Simulation summary

Task: estimate the HSE06 result for ordered Hf0.5Ti0.5NiSi4 (space group P2/m, monoclinic).
Answer: N(E) within ~0.4 eV of E_F 0.276 states/eV per atom and highest Γ-point phonon frequency of the simulation cell 458.4 cm^-1

Q: What does r2SCAN+rVV10 give for Mg8NiRh3 (space group C2/m, monoclinic)?
A: The N(E) within ~0.4 eV of E_F is 0.318 states/eV per atom and the E_mix (ref. Mg2Rh and Mg2Ni, both I4/mmm) is -4.401 meV/atom.